Calculated properties

1. interface between Ir and BP(110): DFT (r2SCAN) interface energy per unit area 1.11 J m-2